Simulation summary

Q: What does HSE06 give for orthorhombic CuAsSe (Pnma)?
A: The calculated direct band gap is 0.23 eV, the calculated Eg^SOC is 0.09 eV and the calculated SOC-corrected minimum direct gap is 0.16 eV.

Task: estimate the HSE06 result for trigonal Ni₄Ta₂O₉ (P3̄c1).
Answer: calculated direct band gap 4.76 eV and calculated Eg^SOC 4.60 eV